Relaxed structures from a DFT study of interstitial Pd in HfZrO4 (P-1)

They can include metastable forms and reference structures, such as a clean host or a free molecule. Learned potentials proposed many of the starting structures, and made any amorphous part.

A periodic cell (Hf12O48PdZr12, charge +2), relaxed in r2SCAN with forces of up to 0.17 eV/Å left:
73
Lattice="-6.0065 5.1987 -5.2178 -6.0416 -5.2094 -5.2139 -3.3502 0.0228 10.493" pbc="T T T"
O -8.484 -0.881 -6.973
Zr -10.192 0.207 -6.709
Hf -7.345 -2.416 -6.296
Hf -7.327 2.824 -6.304
O -9.052 1.768 -5.99
O -10.988 -1.273 -5.351
O -6.291 -3.907 -5.062
O -6.236 1.296 -5.104
O -11.307 1.286 -5.022
O -8.208 -1.7 -4.366
O -8.04 3.469 -4.367
Hf -9.732 2.395 -4.049
Zr -12.106 -0.196 -3.665
Zr -6.838 -0.136 -3.688
Zr -6.835 4.967 -3.694
O -8.607 0.863 -3.369
O -10.547 -1.327 -2.732
O -5.294 -1.348 -2.658
O -5.308 3.845 -2.722
Pd -8.147 -2.592 -2.577
O -5.823 1.362 -2.509
O -5.742 -3.859 -2.425
O -10.946 1.377 -2.438
O -2.475 -0.844 -1.774
O -7.649 4.361 -1.789
O -7.593 -0.878 -1.708
O -12.789 -0.841 -1.74
Zr -14.51 0.24 -1.454
Zr -4.203 0.236 -1.526
Zr -9.417 0.253 -1.465
Hf -6.522 2.829 -1.112
Hf -6.2 -2.4 -0.901
O -8.081 -3.485 -0.789
O -8.216 1.755 -0.793
O -3.085 1.788 -0.799
O -10 -1.278 -0.093
O -4.783 -1.229 -0.014
O -5.466 1.255 0.072
O -10.506 1.283 0.167
O -7.203 3.454 0.829
O -7.162 -1.768 0.86
O -12.317 -1.73 0.857
Hf -4.048 2.423 0.96
Hf -8.944 -2.772 1.139
Hf -8.926 2.396 1.145
Zr -11.135 -0.207 1.572
Zr -6.046 -0.212 1.585
O -7.807 -4.307 1.818
O -7.772 0.866 1.831
O -2.654 0.901 1.768
O -12.857 0.877 1.86
O -9.549 3.868 2.546
O -9.546 -1.349 2.553
O -4.423 -1.339 2.568
O -4.956 1.369 2.716
O -10.093 -3.815 2.785
O -10.058 1.375 2.787
O -6.744 -0.853 3.492
Zr -3.412 0.159 3.747
Zr -8.479 0.241 3.764
Hf -5.601 -2.383 4.201
Hf -5.578 2.842 4.159
O -7.325 -3.433 4.48
O -7.278 1.77 4.45
O -9.178 -1.253 5.208
O -4.014 -1.275 5.164
O -9.1 3.962 5.164
O -4.422 1.299 5.342
O -6.321 -1.724 6.102
Hf -7.999 2.431 6.35
Hf -8.021 -2.797 6.392
Zr -5.122 -0.194 6.786
O -6.856 0.901 7.06

A periodic cell (Hf12O48PdZr12, charge +1, atomic moments summing to 1 μB), relaxed in r2SCAN with forces of up to 0.16 eV/Å left:
73
Lattice="-6.0065 5.1987 -5.2178 -6.0416 -5.2094 -5.2139 -3.3502 0.0228 10.493" pbc="T T T"
O -8.554 -0.893 -7.007
Zr -10.274 0.2 -6.718
Hf -7.376 -2.412 -6.325
Hf -7.354 2.768 -6.29
O -9.086 1.72 -6.006
O -10.913 -1.299 -5.324
O -6.246 -3.953 -5.138
O -6.254 1.24 -5.106
O -11.418 1.267 -5.07
O -8.087 -1.777 -4.418
O -8.079 3.421 -4.382
Hf -9.814 -2.834 -4.133
Hf -9.798 2.363 -4.1
Zr -12.034 -0.276 -3.709
Zr -6.903 -0.25 -3.714
O -8.63 0.835 -3.426
O -10.465 -1.386 -2.72
O -5.312 -1.387 -2.722
O -5.309 3.822 -2.73
O -5.853 -3.865 -2.498
O -5.819 1.328 -2.489
O -10.88 1.325 -2.426
O -12.792 -0.874 -1.792
O -7.618 -0.895 -1.808
O -2.496 -0.892 -1.771
O -7.588 4.337 -1.754
Zr -14.543 0.153 -1.478
Zr -9.324 0.19 -1.502
Zr -4.233 0.194 -1.509
Hf -6.468 -2.406 -1.094
Hf -6.446 2.787 -1.084
O -8.24 -3.426 -0.829
O -8.175 1.738 -0.781
O -3.043 1.727 -0.824
O -10.094 -1.288 -0.127
O -4.913 -1.308 -0.07
O -5.346 1.255 0.114
O -10.43 1.271 0.202
O -7.327 -1.651 0.726
O -12.36 -1.758 0.835
O -7.129 3.372 0.857
Hf -9.141 -2.794 0.986
Hf -8.857 2.362 1.174
Zr -5.968 -0.193 1.545
Zr -0.886 -0.238 1.515
Zr -11.204 -0.217 1.566
O -7.916 -4.51 1.659
O -7.726 0.831 1.848
O -2.623 0.847 1.783
O -12.901 0.884 1.869
Pd -7.125 -2.751 2.52
O -9.651 -1.347 2.496
O -4.39 -1.367 2.563
O -9.553 3.814 2.579
O -10.108 -3.855 2.742
O -4.933 1.344 2.716
O -10.051 1.34 2.789
O -6.682 -0.865 3.525
Zr -3.32 0.214 3.707
Zr -8.488 0.21 3.755
Hf -5.615 2.808 4.113
Hf -5.376 -2.399 4.342
O -7.323 1.752 4.428
O -7.185 -3.567 4.515
O -9.111 -1.305 5.13
O -3.908 -1.253 5.214
O -9.127 3.917 5.161
O -4.559 1.252 5.307
O -6.287 -1.765 6.107
Hf -8.054 -2.818 6.357
Hf -8.032 2.379 6.36
Zr -5.129 -0.219 6.813
O -6.871 0.857 7.056

A periodic cell (Hf12O48PdZr12, charge +1, atomic moments summing to 1 μB), relaxed in r2SCAN with forces of up to 0.11 eV/Å left:
73
Lattice="-6.0065 5.1987 -5.2178 -6.0416 -5.2094 -5.2139 -3.3502 0.0228 10.493" pbc="T T T"
O -8.497 -0.898 -7.038
Zr -10.231 0.184 -6.753
Hf -7.337 -2.416 -6.331
Hf -7.325 2.783 -6.325
O -9.053 1.724 -6.056
O -10.914 -1.299 -5.351
O -6.262 -3.95 -5.12
O -6.259 1.243 -5.133
O -11.378 1.25 -5.134
O -8.081 -1.77 -4.445
O -8.052 3.407 -4.4
Hf -9.78 2.353 -4.154
Hf -9.783 -2.832 -4.148
Zr -12.097 -0.251 -3.746
Zr -6.904 -0.251 -3.733
O -8.691 0.789 -3.476
O -10.516 -1.392 -2.761
O -5.334 -1.373 -2.705
O -5.299 3.814 -2.743
O -5.814 -3.868 -2.511
O -5.844 1.318 -2.486
O -11.033 1.353 -2.535
O -7.732 -1.009 -1.892
O -12.765 -0.892 -1.785
O -2.481 -0.882 -1.783
O -7.537 4.385 -1.768
Zr -9.566 0.153 -1.647
Zr -14.488 0.209 -1.475
Zr -4.212 0.199 -1.503
Hf -6.406 -2.449 -1.079
Hf -6.428 2.827 -1.119
O -8.3 1.892 -0.961
O -8.149 -3.46 -0.767
O -3.015 1.731 -0.829
O -10.086 -1.321 -0.127
O -4.84 -1.307 -0.064
Pd -7.547 0.124 -0.111
O -10.511 1.256 0.107
O -5.292 1.266 0.151
O -12.365 -1.767 0.845
O -7.214 3.428 0.778
O -7.157 -1.775 0.873
Hf -8.944 -2.829 1.115
Hf -8.956 2.424 1.099
Zr -11.163 -0.241 1.526
Zr -0.878 -0.233 1.49
Zr -5.801 -0.244 1.709
O -7.798 -4.361 1.793
O -2.619 0.841 1.793
O -12.883 0.852 1.814
O -7.635 0.96 1.873
O -9.536 -1.346 2.499
O -9.55 3.839 2.527
O -4.328 -1.416 2.58
O -10.031 1.344 2.725
O -10.066 -3.846 2.761
O -4.861 1.328 2.792
O -6.698 -0.878 3.486
Zr -8.474 0.21 3.731
Zr -3.264 0.218 3.775
Hf -5.565 -2.415 4.197
Hf -5.593 2.784 4.167
O -7.297 -3.463 4.442
O -7.283 1.706 4.466
O -9.112 -1.28 5.145
O -9.106 3.918 5.136
O -4 -1.268 5.168
O -4.452 1.272 5.374
O -6.311 -1.76 6.085
Hf -8.041 -2.819 6.348
Hf -8.037 2.376 6.347
Zr -5.138 -0.21 6.779
O -6.877 0.863 7.064

A periodic cell (Hf12O48PdZr12, charge -1, atomic moments summing to 0.8 μB), relaxed in r2SCAN with forces of up to 0.18 eV/Å left:
73
Lattice="-6.0065 5.1987 -5.2178 -6.0416 -5.2094 -5.2139 -3.3502 0.0228 10.493" pbc="T T T"
O -8.507 -0.866 -7
Zr -10.262 0.237 -6.704
Hf -7.336 -2.37 -6.298
Hf -7.321 2.85 -6.347
O -8.999 1.759 -6.035
O -10.742 -1.323 -5.258
O -6.254 -3.914 -5.126
O -6.229 1.315 -5.111
O -11.212 1.357 -5.041
O -8.083 3.551 -4.536
O -8.038 -1.735 -4.363
Hf -9.792 -2.781 -4.092
Hf -9.737 2.443 -4.122
Zr -11.985 -0.194 -3.653
Zr -6.885 -0.162 -3.702
O -8.601 0.94 -3.391
O -5.3 -1.275 -2.742
O -5.3 3.908 -2.733
O -10.397 -1.336 -2.65
O -5.78 -3.726 -2.546
O -5.772 1.429 -2.489
O -10.905 1.396 -2.437
O -7.859 3.978 -2.028
O -2.492 -0.85 -1.843
O -7.561 -0.738 -1.765
O -12.745 -0.828 -1.735
Zr -14.485 0.266 -1.484
Zr -9.34 0.275 -1.463
Zr -4.206 0.279 -1.518
Hf -6.451 -2.273 -1.101
Hf -11.574 -2.336 -1.042
Hf -6.417 2.881 -1.01
O -8.417 -3.141 -0.942
O -2.985 1.751 -0.784
Pd -7.132 -4.84 -0.736
O -8.125 1.722 -0.708
O -4.879 -1.218 -0.128
O -10.039 -1.2 -0.04
O -5.322 1.302 0.123
O -10.494 1.324 0.161
O -7.198 -1.731 0.814
O -12.334 -1.701 0.859
O -7.121 3.368 0.944
Hf -8.948 -2.76 1.098
Hf -8.895 2.411 1.125
Zr -6.041 -0.178 1.499
Zr -0.878 -0.218 1.502
Zr -11.152 -0.172 1.576
O -7.744 -4.245 1.849
O -7.78 0.849 1.826
O -12.868 0.918 1.847
O -2.609 0.865 1.806
O -9.552 -1.327 2.539
O -4.495 -1.312 2.474
O -9.527 3.901 2.516
O -4.973 1.402 2.718
O -10.071 -3.806 2.758
O -10.034 1.395 2.764
O -6.727 -0.83 3.467
Zr -3.464 0.203 3.647
Zr -8.449 0.263 3.754
Hf -5.581 -2.366 4.167
O -7.264 1.794 4.444
O -7.289 -3.422 4.461
O -4.01 -1.266 5.122
O -9.109 -1.229 5.149
O -9.086 3.969 5.141
O -4.489 1.304 5.356
O -6.317 -1.696 6.066
Hf -8.035 -2.761 6.352
Hf -8.014 2.451 6.353
Zr -5.121 -0.178 6.759
O -6.838 0.94 7.048

A periodic cell (Hf12O48PdZr12, charge +2), relaxed in r2SCAN with forces of up to 0.19 eV/Å left:
73
Lattice="-6.0065 5.1987 -5.2178 -6.0416 -5.2094 -5.2139 -3.3502 0.0228 10.493" pbc="T T T"
O -8.548 -0.875 -6.974
Zr -10.284 0.218 -6.706
Hf -7.404 -2.408 -6.269
Hf -7.383 2.817 -6.313
O -9.087 1.75 -6.021
O -10.981 -1.278 -5.26
O -6.306 -3.939 -5.084
O -11.394 1.295 -5.08
O -6.231 1.278 -5.128
O -8.125 -1.75 -4.368
O -8.08 3.454 -4.397
Hf -9.828 -2.817 -4.076
Hf -9.807 2.408 -4.119
Zr -6.927 -0.218 -3.682
Zr -11.992 -0.142 -3.659
O -8.663 0.876 -3.414
O -5.347 -1.354 -2.706
O -5.311 3.838 -2.699
O -10.445 -1.345 -2.635
O -5.858 -3.845 -2.464
O -10.981 1.364 -2.488
O -5.858 1.372 -2.475
O -2.548 -0.852 -1.774
O -12.749 -0.877 -1.681
O -7.632 -0.843 -1.748
O -7.598 4.329 -1.731
Zr -9.362 0.236 -1.505
Zr -4.269 0.229 -1.495
Hf -6.476 -2.373 -1.064
Hf -6.458 2.792 -1.059
Hf -11.358 -2.404 -0.885
O -8.241 1.79 -0.774
O -3.09 1.757 -0.778
O -8.202 -3.427 -0.746
O -4.899 -1.259 -0.087
O -9.938 -1.229 0.01
O -10.624 1.252 0.094
O -5.403 1.301 0.172
O -12.32 -1.769 0.881
O -7.189 -1.729 0.875
O -7.319 3.5 0.876
Hf -9.204 2.426 0.989
Hf -8.883 -2.806 1.196
Zr -5.985 -0.226 1.548
Zr -0.894 -0.218 1.539
Zr -11.2 -0.213 1.609
O -7.811 0.904 1.789
O -2.614 0.864 1.818
O -7.757 -4.342 1.868
O -12.931 0.865 1.852
O -4.457 -1.352 2.521
O -9.664 3.879 2.511
O -9.58 -1.34 2.593
O -10.117 1.368 2.74
Pd -7.262 2.619 2.661
O -10.098 -3.823 2.801
O -4.856 1.353 2.808
O -6.798 -0.833 3.455
Zr -3.301 0.222 3.743
Zr -8.57 -4.949 3.775
Zr -8.57 0.165 3.764
Hf -5.672 -2.369 4.127
O -7.366 -3.445 4.448
O -7.202 1.734 4.443
O -4.096 -1.26 5.102
O -9.116 3.932 5.147
O -9.168 -1.272 5.185
O -4.418 1.293 5.434
O -6.352 -1.749 6.069
Hf -8.079 -2.802 6.386
Hf -8.062 2.441 6.377
Zr -5.212 -0.189 6.794
O -6.923 0.902 7.049

A periodic cell (Hf12O48PdZr12, charge +2), relaxed in r2SCAN with forces of up to 0.15 eV/Å left:
73
Lattice="-6.0065 5.1987 -5.2178 -6.0416 -5.2094 -5.2139 -3.3502 0.0228 10.493" pbc="T T T"
O -8.486 -0.854 -6.975
Zr -10.216 0.221 -6.731
Hf -7.333 -2.388 -6.291
Hf -7.317 2.782 -6.286
O -9.099 1.778 -6.009
O -10.799 -1.245 -5.218
O -6.241 -3.916 -5.093
O -11.475 1.241 -5.132
O -6.263 1.288 -5.053
O -8.043 -1.747 -4.351
O -8.176 3.494 -4.361
Hf -10.059 2.412 -4.243
Hf -9.738 -2.82 -4.034
Zr -6.842 -0.245 -3.682
Zr -12.054 -0.224 -3.618
O -8.668 0.884 -3.442
O -5.313 -1.368 -2.709
O -5.26 3.851 -2.651
O -10.435 -1.354 -2.636
Pd -8.108 2.598 -2.572
O -5.83 -3.85 -2.498
O -10.967 1.354 -2.486
O -5.713 1.338 -2.416
O -7.652 -0.85 -1.774
O -12.751 -0.863 -1.709
O -2.448 -0.881 -1.748
O -7.564 4.315 -1.703
Zr -9.421 0.145 -1.458
Zr -4.158 0.207 -1.485
Zr -14.488 0.227 -1.441
Hf -6.527 -2.384 -1.099
Hf -6.174 2.794 -0.893
O -8.22 -3.46 -0.781
O -8.055 1.71 -0.783
O -3.018 1.767 -0.764
O -4.952 -1.276 -0.125
O -10.023 -1.286 -0.04
O -10.436 1.286 0.137
O -5.274 1.283 0.206
O -7.206 -1.761 0.844
O -12.329 -1.742 0.9
O -7.131 3.426 0.87
Hf -8.915 2.424 1.149
Hf -8.931 -2.816 1.157
Zr -0.8 -0.139 1.54
Zr -11.134 -0.209 1.582
Zr -6.07 -0.198 1.564
O -7.779 -4.348 1.843
O -7.779 0.886 1.824
O -12.871 0.884 1.852
O -2.57 0.857 1.856
O -4.513 -1.332 2.497
O -9.553 -1.344 2.559
O -9.517 3.847 2.562
O -10.063 -3.836 2.799
O -10.065 1.381 2.792
O -4.908 1.373 2.79
O -6.752 -0.84 3.49
Zr -8.473 0.239 3.772
Zr -3.38 0.251 3.761
Hf -5.584 -2.37 4.172
Hf -5.569 2.812 4.212
O -7.285 -3.439 4.459
O -7.297 1.768 4.485
O -3.961 -1.281 5.135
O -9.106 -1.248 5.177
O -9.144 3.943 5.219
O -4.468 1.28 5.394
O -6.277 -1.737 6.087
Hf -8.005 -2.78 6.36
Hf -7.991 2.4 6.401
Zr -5.101 -0.207 6.799
O -6.825 0.869 7.082

A periodic cell (Hf12O48PdZr12, charge +1, atomic moments summing to 1 μB), relaxed in r2SCAN with forces of up to 0.11 eV/Å left:
73
Lattice="-6.0065 5.1987 -5.2178 -6.0416 -5.2094 -5.2139 -3.3502 0.0228 10.493" pbc="T T T"
O -8.445 -0.884 -6.993
Zr -10.246 0.202 -6.759
O -9.077 1.738 -6.08
O -10.869 -1.314 -5.381
O -6.318 1.245 -5.203
O -6.182 -3.936 -5.089
O -11.362 1.254 -5.124
O -8.076 3.442 -4.463
O -8.047 -1.77 -4.406
Hf -9.811 -2.828 -4.155
Hf -9.791 2.372 -4.152
Zr -12.011 -0.238 -3.732
Zr -6.885 -0.227 -3.698
O -8.627 0.851 -3.452
O -5.366 3.857 -2.801
O -10.422 -1.376 -2.742
O -5.305 -1.394 -2.714
O -5.824 1.348 -2.556
O -5.803 -3.868 -2.503
O -10.927 1.339 -2.509
O -2.502 -0.871 -1.872
O -12.728 -0.885 -1.828
O -7.604 -0.878 -1.79
O -7.62 4.329 -1.812
Zr -4.254 0.154 -1.556
Zr -14.434 0.205 -1.519
Zr -9.34 0.209 -1.526
Hf -6.455 -2.417 -1.09
Hf -6.441 2.812 -1.128
O -8.188 -3.465 -0.806
O -2.9 1.634 -0.781
O -8.15 1.74 -0.839
O -10.026 -1.29 -0.091
O -4.877 -1.292 -0.133
O -10.454 1.273 0.097
O -5.313 1.27 0.059
O -12.434 -1.635 0.711
O -7.181 -1.764 0.818
O -7.155 3.449 0.776
Hf -8.898 -2.824 1.103
Hf -8.88 2.39 1.064
Zr -11.076 -0.18 1.524
Zr -5.993 -0.226 1.497
Zr -0.915 -0.214 1.486
O -7.733 -4.35 1.773
O -12.832 0.851 1.833
O -7.726 0.865 1.768
O -2.611 0.887 1.791
O -4.412 -1.364 2.471
O -9.499 -1.348 2.54
O -9.534 3.839 2.475
O -10.039 1.359 2.697
O -4.919 1.356 2.702
O -9.977 -3.852 2.78
O -6.693 -0.852 3.442
Zr -8.427 0.233 3.688
Zr -3.332 0.225 3.697
Hf -5.545 -2.4 4.113
Hf -10.723 2.822 4.094
Hf -5.533 2.818 4.104
Hf -10.485 -2.382 4.321
O -7.273 -3.453 4.42
O -7.304 1.796 4.372
O -3.973 -1.273 5.089
O -9.161 3.936 5.069
O -9.016 -1.238 5.192
O -4.478 1.292 5.348
O -6.234 -1.81 6.051
Hf -8.207 2.433 6.182
Hf -7.961 -2.824 6.372
Zr -5.098 -0.254 6.703
O -6.988 0.705 6.853
Pd -6.189 2.457 7.712

A periodic cell (Hf12O48PdZr12, charge +1, atomic moments summing to 1 μB), relaxed in r2SCAN with forces of up to 0.14 eV/Å left:
73
Lattice="-6.0065 5.1987 -5.2178 -6.0416 -5.2094 -5.2139 -3.3502 0.0228 10.493" pbc="T T T"
O -8.537 -0.861 -7.047
Zr -10.261 0.24 -6.737
Hf -7.409 -2.393 -6.31
Hf -7.344 2.818 -6.285
O -9.074 1.763 -6.035
O -10.92 -1.262 -5.343
O -6.282 1.288 -5.157
O -6.266 -3.907 -5.103
O -11.389 1.303 -5.108
O -8.14 -1.734 -4.42
O -8.091 3.472 -4.398
Hf -9.853 -2.804 -4.131
Hf -9.819 2.411 -4.134
Zr -12.05 -0.191 -3.714
Zr -6.937 -0.21 -3.738
O -8.654 0.886 -3.447
O -5.309 -1.314 -2.765
O -10.465 -1.342 -2.728
O -5.322 3.87 -2.737
O -5.839 -3.814 -2.503
O -10.941 1.384 -2.499
O -5.803 1.375 -2.537
O -12.705 -0.775 -1.757
O -7.62 -0.847 -1.811
O -2.472 -0.849 -1.78
O -7.611 4.369 -1.772
Zr -9.353 0.238 -1.524
Zr -4.247 0.24 -1.531
Zr -14.435 0.262 -1.429
Hf -6.46 -2.362 -1.1
Hf -6.448 2.838 -1.096
O -8.179 -3.425 -0.813
O -3.055 1.737 -0.797
O -8.174 1.774 -0.822
O -4.882 -1.25 -0.121
O -10.035 -1.245 -0.121
O -10.496 1.3 0.098
O -5.381 1.297 0.096
O -12.381 -1.723 0.793
O -7.208 -1.711 0.779
O -7.177 3.463 0.828
Hf -8.905 -2.777 1.081
Hf -8.903 2.408 1.076
Zr -11.223 -0.196 1.483
Zr -6.026 -0.199 1.495
Zr -0.91 -0.18 1.517
O -7.781 -4.31 1.812
O -7.808 0.848 1.762
O -12.925 0.897 1.811
O -2.648 0.897 1.802
O -9.639 -1.334 2.468
O -4.458 -1.318 2.527
O -9.459 3.837 2.591
O -10.154 1.405 2.696
O -4.967 1.372 2.744
O -10.026 -3.825 2.808
O -6.859 -0.97 3.332
Zr -8.69 0.207 3.586
Zr -3.333 0.253 3.729
Hf -5.55 2.882 4.111
Hf -5.529 -2.396 4.152
O -7.419 1.944 4.274
O -7.269 -3.416 4.469
O -9.209 -1.268 5.103
Pd -6.666 0.173 5.111
O -3.964 -1.254 5.164
O -9.13 3.984 5.179
O -4.414 1.321 5.381
O -6.279 -1.719 6.099
Hf -8.067 -2.775 6.344
Hf -8.077 2.478 6.33
Zr -4.923 -0.187 6.938
O -6.758 1.013 7.099

A periodic cell (Hf12O48PdZr12), relaxed in r2SCAN with forces of up to 0.13 eV/Å left:
73
Lattice="-6.0065 5.1987 -5.2178 -6.0416 -5.2094 -5.2139 -3.3502 0.0228 10.493" pbc="T T T"
O -8.476 -0.834 -7.005
Zr -10.212 0.211 -6.688
Hf -7.352 -2.39 -6.31
Hf -7.313 2.782 -6.289
O -9.057 1.753 -5.988
O -10.928 -1.263 -5.3
O -6.244 -3.923 -5.088
O -6.221 1.228 -5.139
O -11.365 1.268 -5.045
O -8.124 -1.712 -4.457
O -7.865 3.19 -4.257
Hf -9.853 -2.8 -4.16
Hf -9.785 2.268 -4.046
Zr -6.906 -0.258 -3.718
Zr -12.052 -0.239 -3.658
Zr -6.756 5.007 -3.627
O -8.676 0.753 -3.404
O -10.477 -1.396 -2.687
O -5.328 -1.36 -2.73
O -5.248 3.839 -2.689
O -5.851 1.372 -2.539
O -5.774 -3.855 -2.44
O -10.941 1.292 -2.431
O -7.621 -0.907 -1.772
O -2.509 -0.896 -1.79
O -7.61 4.366 -1.78
O -12.765 -0.883 -1.739
Zr -4.273 0.267 -1.589
Zr -14.487 0.228 -1.452
Zr -9.352 0.181 -1.462
Hf -6.466 2.817 -1.078
Hf -6.468 -2.4 -1.038
O -3.093 1.852 -0.903
O -8.203 1.761 -0.812
O -8.159 -3.489 -0.703
O -10.017 -1.289 -0.067
O -4.92 -1.273 -0.114
O -5.469 1.345 0.081
O -10.486 1.279 0.166
Pd -3.206 -0.303 0.741
O -7.213 -1.737 0.848
O -7.217 3.48 0.821
O -12.337 -1.744 0.861
Hf -8.917 2.397 1.123
Hf -8.926 -2.814 1.151
Zr -6.011 -0.208 1.549
Zr -11.152 -0.214 1.562
O -12.88 0.877 1.849
O -7.749 0.881 1.817
O -7.761 -4.322 1.86
O -2.411 1.162 1.962
O -9.559 -1.349 2.544
O -4.472 -1.455 2.582
O -9.539 3.855 2.555
O -10.077 -3.846 2.787
O -4.904 1.329 2.757
O -10.053 1.374 2.773
O -6.735 -0.865 3.472
Zr -8.46 0.218 3.741
Zr -3.326 0.253 3.763
Hf -5.562 -2.395 4.186
Hf -5.552 2.813 4.174
O -7.273 1.756 4.441
O -7.284 -3.453 4.464
O -9.114 -1.281 5.158
O -3.989 -1.256 5.163
O -9.081 3.947 5.165
O -4.458 1.29 5.379
O -6.304 -1.732 6.079
Hf -8.033 2.402 6.332
Hf -8.019 -2.79 6.36
Zr -5.111 -0.216 6.793
O -6.862 0.88 7.027

A periodic cell (Hf12O48PdZr12), relaxed in r2SCAN with forces of up to 0.22 eV/Å left:
73
Lattice="-6.0065 5.1987 -5.2178 -6.0416 -5.2094 -5.2139 -3.3502 0.0228 10.493" pbc="T T T"
O -8.503 -0.908 -7.012
Zr -10.226 0.173 -6.726
Hf -7.345 -2.416 -6.292
Hf -7.341 2.778 -6.303
O -9.057 1.712 -6.011
O -10.933 -1.314 -5.339
O -6.273 -3.95 -5.092
O -6.245 1.232 -5.105
O -11.327 1.245 -5.045
O -8.145 -1.752 -4.414
O -8.034 3.368 -4.379
Hf -9.769 2.358 -4.075
Zr -12.063 -0.239 -3.654
Zr -6.881 -0.223 -3.668
O -8.639 0.807 -3.381
O -10.545 -1.392 -2.728
O -5.285 -1.4 -2.711
O -5.292 3.837 -2.727
O -5.793 -3.889 -2.462
O -5.788 1.381 -2.53
O -10.93 1.339 -2.433
Pd -8.63 -2.25 -2.063
O -2.491 -0.891 -1.782
O -7.618 4.312 -1.812
O -12.776 -0.884 -1.729
O -7.34 -0.569 -1.562
Zr -4.249 0.186 -1.535
Zr -14.495 0.207 -1.442
Zr -9.323 0.28 -1.425
Hf -6.457 2.818 -1.1
Hf -6.311 -2.446 -0.982
O -3.056 1.73 -0.853
O -8.226 1.854 -0.797
O -8.03 -3.703 -0.629
O -4.813 -1.302 -0.052
O -10.037 -1.251 -0.042
O -5.408 1.231 0.072
O -10.485 1.292 0.176
O -7.188 3.457 0.837
O -12.334 -1.766 0.862
O -7.192 -1.816 0.856
Hf -3.859 2.316 0.992
Hf -8.916 2.406 1.137
Hf -8.932 -2.858 1.156
Zr -6.04 -0.247 1.532
Zr -0.889 -0.248 1.511
Zr -11.141 -0.233 1.567
O -2.687 0.737 1.688
O -7.788 0.834 1.789
O -12.872 0.852 1.842
O -7.761 -4.332 1.894
O -4.441 -1.388 2.538
O -9.547 3.846 2.542
O -9.552 -1.383 2.56
O -5.011 1.294 2.709
O -10.081 -3.858 2.777
O -10.056 1.348 2.784
O -6.747 -0.888 3.466
Zr -3.361 0.195 3.688
Zr -8.471 0.205 3.752
Hf -5.575 -2.396 4.185
Hf -5.56 2.797 4.163
O -7.289 1.743 4.433
O -7.297 -3.465 4.471
O -4.017 -1.254 5.149
O -9.133 -1.29 5.182
O -9.116 3.915 5.159
O -4.455 1.3 5.348
O -6.313 -1.758 6.09
Hf -8.019 2.395 6.344
Hf -8.033 -2.83 6.367
Zr -5.131 -0.219 6.777
O -6.869 0.847 7.034

A periodic cell (Hf12O48PdZr12, charge -1, atomic moments summing to 0.8 μB), relaxed in r2SCAN with forces of up to 0.16 eV/Å left:
73
Lattice="-6.0065 5.1987 -5.2178 -6.0416 -5.2094 -5.2139 -3.3502 0.0228 10.493" pbc="T T T"
O -8.564 -0.921 -6.993
Zr -10.277 0.185 -6.679
Hf -7.429 -2.422 -6.259
Hf -7.369 2.803 -6.289
O -9.123 1.756 -6.016
O -10.934 -1.293 -5.271
O -6.421 1.346 -5.122
O -6.275 -3.959 -5.036
O -11.403 1.273 -5.038
O -8.137 3.486 -4.385
O -8.166 -1.733 -4.347
Hf -9.827 2.394 -4.083
Hf -9.841 -2.827 -4.033
Zr -6.899 -0.213 -3.678
Zr -12.064 -0.217 -3.642
O -8.654 0.892 -3.379
O -10.479 -1.35 -2.653
O -5.351 3.805 -2.679
O -5.372 -1.446 -2.618
O -5.854 -3.896 -2.421
O -5.822 1.326 -2.435
O -10.96 1.373 -2.429
O -2.508 -0.835 -1.76
O -7.645 -0.875 -1.737
O -12.73 -0.801 -1.713
O -7.633 4.316 -1.721
Zr -9.36 0.217 -1.468
Zr -4.24 0.251 -1.452
Zr -14.469 0.225 -1.386
Hf -6.471 -2.391 -1.021
Hf -6.458 2.807 -1.026
O -8.188 -3.458 -0.734
O -8.179 1.746 -0.747
O -3.035 1.675 -0.626
O -10.017 -1.278 -0.049
O -4.903 -1.265 -0.036
O -10.474 1.247 0.154
O -5.386 1.286 0.184
O -12.388 -1.676 0.82
O -7.218 -1.733 0.87
O -7.204 3.459 0.884
Hf -8.927 -2.788 1.161
Hf -8.936 2.381 1.155
Zr -11.174 -0.23 1.574
Zr -6.025 -0.219 1.595
Zr -0.908 -0.243 1.568
O -7.769 0.869 1.845
O -7.781 -4.325 1.862
O -12.949 0.79 1.877
O -2.619 0.888 1.899
O -9.608 -1.35 2.549
O -4.431 -1.345 2.574
O -9.497 3.852 2.609
O -10.114 1.38 2.761
O -4.945 1.354 2.81
O -10.01 -3.842 2.857
O -6.758 -0.906 3.481
Zr -8.528 0.234 3.763
Zr -3.344 0.236 3.787
Hf -5.556 -2.394 4.227
Hf -5.577 2.845 4.201
O -7.352 1.889 4.38
O -7.307 -3.419 4.513
O -9.302 -1.316 5.153
O -3.974 -1.251 5.189
O -9.15 3.953 5.202
O -4.458 1.32 5.422
Pd -7.374 -0.295 6.065
O -6.095 -2.003 6.263
Hf -8.054 2.379 6.336
Hf -8.053 -2.877 6.426
Zr -4.997 -0.152 6.897
O -6.611 1.277 7.359
